ordered Hf0.5Zr0.5O2 (Pc, #7), tantalum replacing hafnium (Ta_Hf), polar orthorhombic phase, Hf and Zr in alternate (001) planes, charge 0, spin 1/2, about C1 symmetry, nucleus: Zr with 7 O at 2.04 to 2.26 Å, 3.92 Å from the atom with the most spin by DFT-HSE06 (remark: hardly checked against measurements for such a metal; the isotropic part lacks core polarization) => axial hyperfine parameter b of ⁹¹Zr (defined by A∥ = a + 2b) -0.74 MHz
monoclinic ZrO2, mercury replacing zirconium (Hg_Zr), charge -1, spin 1/2, about C1 symmetry, nucleus: Zr with 7 O at 2.06 to 2.29 Å, 2.11 Å from the atom with the most spin by PBEsol on HSE06 geometries (remark: this charge is never the stable one; the isotropic part lacks core polarization) => axial hyperfine parameter b of ⁹¹Zr (defined by A∥ = a + 2b) -1.28 MHz